{"formula": "elementary step HCOOH* ⟶ CHOH* + O* on a Ru(0001) surface precovered with 2,4-dimethylpentadienyl (C7H11) at 1.3 nm⁻²", "case": "1.59 nm² cell, dmpd: 2,4-dimethylpentadienyl", "xc": "rev-vdW-DF2", "remark": "this method missed its lab check on clean surfaces' barriers; an adsorbed state may be short-lived", "reverse E_a relative to isolated adsorbed products [eV]": 1.09}